Calculated properties

BiS2 in C2/m, substitutional fluorine on the sulfur site (FS), site 4i at 0.16 0 0.84 / HSE / (-/+) defect level above the top of the valence band 1.52 eV / (-/+) defect level below the bottom of the conduction band 0.17 eV
Ga3InN4 in Cm, hydrogen interstitial (H_i) / HSE / (0/+) defect level above the top of the valence band 2.16 eV / donor ionization energy (0/+) 0.02 eV
AsOF in Cc, (010) surface, ending in AsF over O, from the bulk band edges / HSE / electron affinity 1.75 eV
Ga4Sb3As(110) slab in P-43m, terminated by Ga2Sb2 over Ga2SbAs, from the bulk band edges / r²SCAN+rVV10 / ionization potential 4.74 eV
BiSiTe3 in P-31m, Bi–Te antisite pair, charge: 0 / r²SCAN+rVV10 / formation energy of a pair of neighbouring anti-site defects 1.68 eV
OsNb2B2 in P4/mnc, neutral osmium-site vacancy (VOs), Os-rich / r²SCAN / formation energy 1.81 eV
Ba2OSe in Pmn2_1, substitutional cobalt on the barium site (CoBa), site 2a at 0 0.07 0 / r²SCAN+rVV10 with HSE06 band edges (remark: further charges may be stable) / full width at half maximum of the emission band at room temperature for hole capture at charge -1 0.44 eV
AlInAg2O4 in P-3m1, silver-site vacancy (VAg) / DD-RSH-CAM (remark: further charges may be stable) / acceptor ionization energy (-/0) 0.76 eV / (-/0) defect level below the bottom of the conduction band 2.00 eV